First-principles data

r²SCAN+rVV10 predicts that Fr2NaLaBr6 (space group Fm-3m) has an energy above the convex hull of 4 meV per atom, a calculated density of 4.75 g/cm³ and a formation energy with SOC of -2.096 eV per atom.
DFT (r2SCAN) gives Y3Co13B2 (space group P6/mmm) an Y-4d N(E_F) per eV per Y atom of 0.37, a Co-3d N(E_F) per eV per Co atom of 1.04 and a B-2p N(E_F) per eV per B atom of 0.21.